Q: What does RPBE on r2SCAN geometries give for vacancy-mediated migration of Os in WC (tungsten carbide) (P-6m2) (replacing carbon, with a carbon-site vacancy as its partner) (remark: not checked against measurements; the host rearranges differently round the pair and the lone vacancy)?
A: The solute–vacancy binding enthalpy at 0 K (positive when the pair is bound) is 1.43 eV.

Q: What does r2SCAN give for Ir migration by the vacancy mechanism in TiN (Fm-3m) (on Ti's site, paired with a vacancy of Ti) (remark: not checked against measurements)?
A: The solute–vacancy binding enthalpy at 0 K (positive when the pair is bound) is 0.40 eV.

Task: estimate the r2SCAN result for vacancy-mediated migration of Fe in AuAl2 (purple plague) (Fm-3m) (replacing aluminum, with an aluminum-site vacancy as its partner) (remark: not checked against measurements).
Answer: solute–vacancy binding enthalpy at 0 K (positive when the pair is bound) 0.06 eV

Task: estimate the PBEsol on r2SCAN geometries result for Ga migration by the vacancy mechanism in TiSi (Pnma) (on Si's site, paired with a vacancy of Si, axes b < c < a) (remark: not checked against measurements).
Answer: solute–vacancy binding enthalpy at 0 K (positive when the pair is bound) -0.03 eV

Q: What does optB86b-vdW on r2SCAN geometries give for vacancy-mediated migration of Li in MoC (molybdenum monocarbide) (P-6m2) (replacing molybdenum, with a molybdenum-site vacancy as its partner) (remark: not checked against measurements)?
A: The solute–vacancy binding enthalpy at 0 K (positive when the pair is bound) is 0.42 eV.

Task: estimate the r2SCAN result for vacancy-mediated migration of Ag in MoP (molybdenum phosphide) (P-6m2) (replacing phosphorus, with a phosphorus-site vacancy as its partner) (remark: not checked against measurements).
Answer: solute–vacancy binding enthalpy at 0 K (positive when the pair is bound) 0.05 eV

Task: estimate the optB86b-vdW on r2SCAN geometries result for vacancy-mediated migration of Nb in Al3Ni2 (P-3m1) (replacing aluminum, with an aluminum-site vacancy as its partner) (remark: not checked against measurements; a lower resting form in this method isn't counted; a structure wasn't relaxed in its final electronic state).
Answer: solute–vacancy binding enthalpy at 0 K (positive when the pair is bound) 0.34 eV

Task: estimate the optB86b-vdW on r2SCAN geometries result for vacancy-mediated migration of Al in Ni2Si (dinickel silicide) (Pnma) (Ni sublattice, paired with V_Ni, lattice parameters b < a < c) (remark: not checked against measurements).
Answer: solute–vacancy binding enthalpy at 0 K (positive when the pair is bound) 0.20 eV

Q: What does PBEsol on r2SCAN geometries give for vacancy-mediated migration of Hf in TaN (tantalum nitride) (P-62m) (replacing tantalum, with a tantalum-site vacancy as its partner) (remark: not checked against measurements; may not be converged with the cell's size)?
A: The solute–vacancy binding enthalpy at 0 K (positive when the pair is bound) is -0.17 eV.

Task: estimate the optB86b-vdW on r2SCAN geometries result for vacancy-mediated migration of In in NbSi2 (niobium disilicide) (P6222) (replacing silicon, with a silicon-site vacancy as its partner) (remark: not checked against measurements).
Answer: solute–vacancy binding enthalpy at 0 K (positive when the pair is bound) 0.25 eV

Q: What does optB86b-vdW on r2SCAN geometries give for vacancy-mediated migration of Na in Al3Ru2 (I4/mmm) (replacing aluminum, with an aluminum-site vacancy as its partner) (remark: not checked against measurements)?
A: The solute–vacancy binding enthalpy at 0 K (positive when the pair is bound) is 0.25 eV.

Task: estimate the r2SCAN result for Ge migration by the vacancy mechanism in ZrN (Fm-3m) (on N's site, paired with a vacancy of N) (remark: not checked against measurements).
Answer: solute–vacancy binding enthalpy at 0 K (positive when the pair is bound) 0.15 eV

Q: What does r2SCAN give for Sc migration by the vacancy mechanism in RhAl (Pm-3m) (on Al's site, paired with a vacancy of Al) (remark: not checked against measurements)?
A: The solute–vacancy binding enthalpy at 0 K (positive when the pair is bound) is 0.03 eV.

Q: What does PBEsol on r2SCAN geometries give for Au migration by the vacancy mechanism in NbAl3 (I4/mmm) (on Al's site, paired with a vacancy of Al) (remark: not checked against measurements)?
A: The solute–vacancy binding enthalpy at 0 K (positive when the pair is bound) is -0.15 eV.

Task: estimate the RPBE on r2SCAN geometries result for vacancy-mediated migration of Ge in HfC (hafnium carbide) (Fm-3m) (replacing carbon, with a carbon-site vacancy as its partner) (remark: not checked against measurements).
Answer: solute–vacancy binding enthalpy at 0 K (positive when the pair is bound) 0.12 eV

Q: What does optB86b-vdW on r2SCAN geometries give for Ta migration by the vacancy mechanism in OsAl (Pm-3m) (on Al's site, paired with a vacancy of Al) (remark: not checked against measurements; in the lowest pair an atom of Os has filled the Al vacancy and left its own site empty)?
A: The solute–vacancy binding enthalpy at 0 K (positive when the pair is bound) is 0.02 eV.